First-principles data

GGA-PBEsol predicts that trigonal MgZn2S3 (space group P3m1, trigonal) has a formation energy of -1.00 eV per atom.
optB88-vdW predicts that BaSnS3 (space group P3m1) has a formation energy of -1.00 eV per atom.
MACE-MPA-0 (machine-learned potential) gives orthorhombic TiRuSi2 (space group Pmn21, orthorhombic) a formation energy of -0.60 eV per atom.
PET-MAD-S 1.6 (machine-learned potential) predicts that CdZn5SeTe5 (space group P3m1) has a formation energy of -0.60 eV per atom.
MACE-MPA-0 (machine-learned potential) gives AgCu2Sn (space group F-43m) a formation energy of 0.12 eV per atom.
rev-vdW-DF2 predicts that tetragonal ZrNb2N3 (space group I4/mmm, tetragonal) (remark: doubtful: it includes the strain energy of another functional's geometry) has a formation energy of -1.49 eV per atom.
PET-MAD-S 1.6 (machine-learned potential) gives trigonal V2TiC3 (space group P-3m1, trigonal) a formation energy of -0.75 eV per atom.
GGA-PBE gives orthorhombic AuBiCr2O6 (space group Pmm2, orthorhombic) (remark: doubtful: it includes the strain energy of another functional's geometry) a formation energy of -1.21 eV per atom.
GGA-PBEsol gives hexagonal V3Cu3Sn2 (space group P-6m2, hexagonal) (remark: doubtful: it includes the strain energy of another functional's geometry) a formation energy of 0.07 eV per atom.
MACE-MPA-0 (machine-learned potential) gives hexagonal Zr3Si3N8 (space group P-6, hexagonal) a formation energy of -1.10 eV per atom.
GGA-PBEsol predicts that orthorhombic HfTi3O8 (space group Immm, orthorhombic) (remark: doubtful: it includes the strain energy of another functional's geometry) has a formation energy of -3.29 eV per atom.
LAK predicts that rhombohedral In4PAs3 (space group R3m, rhombohedral) (remark: doubtful: it includes the strain energy of another functional's geometry) has a formation energy of -0.43 eV per atom.
GGA-PBE predicts that rhombohedral AuPO2 (space group R-3m, rhombohedral) (remark: doubtful: it includes the strain energy of another functional's geometry) has a formation energy of -0.26 eV per atom.
PET-MAD-S 1.6 (machine-learned potential) gives monoclinic In5GaAl2As6Sb2 (space group Pm, monoclinic) a formation energy of -0.35 eV per atom.
GGA-PBE predicts that orthorhombic BiSbS3 (space group Pnma, orthorhombic) (remark: doubtful: it includes the strain energy of another functional's geometry) has a formation energy of -0.29 eV per atom.
MACE-MPA-0 (machine-learned potential) predicts that AgAlO2 (space group P3m1) has a formation energy of -1.71 eV per atom.